DFT results

RPBE on rescaled r2SCAN geometries gives hydrogen trapped by the titanium vacancy in pentatitanium trisilicide (space group P63/mcm, No. 193) (energetically preferred Ti site, 5 Ti in the coordination shell of H) (remark: not checked against measurements; includes the vacancy's move to another kind of site; a site further from the vacancy may bind it more) a binding energy of interstitial hydrogen to the vacancy excluding ZPE (positive for attraction) of -0.40 eV and a trapping energy of interstitial hydrogen at the vacancy (positive if trapping is favourable, including r2SCAN zero-point energy) of -0.42 eV.